Computed values

Calculations on Cu<sub>2</sub>SiO<sub>4</sub> (#141) with SevenNet-l3i5 (machine-learned potential) yield a volume of 11 Å³ per atom.
With r²SCAN+rVV10, we obtain for HgAs2O6 (P-31m) (remark: without LO-TO splitting) a top optical phonon of 744 cm⁻¹.
Calculations on rutile GeO2 (P42/mnm) (+2% biaxial strain in the (100) plane, other dimensions held) with r2SCAN yield a mean distance to the nearest neighbour of 1.907 Å, a shortest distance from Ge to its first shell of neighbours of 1.907 Å and a longest distance from Ge to its first shell of neighbours of 1.935 Å.
With r2SCAN, we obtain for KCl a hole mass (harmonic mean over directions) of 1.680 m_e.
Calculations on B<sub>2</sub>SbP (#115) with HSE06@PBE yield a calculated smallest direct gap of 1.220 eV.
Calculations on PtNbSe<sub>4</sub> (#10) (8 GPa) with r²SCAN+rVV10 yield a density of states within about 0.2 eV of the Fermi level of 0.594 states/eV per atom.
Calculations on Zn<sub>3</sub>HgCd<sub>2</sub>Se<sub>6</sub> (#156) with MACE-MPA-0+D3(BJ) (machine-learned potential) yield a volume of 26 Å³ per atom.
With MACE-MPA-0 (machine-learned potential), we obtain for MgCuHBr<sub>2</sub> (#10) a lowest optical phonon at the zone centre (negative if imaginary) of -34.10 cm⁻¹.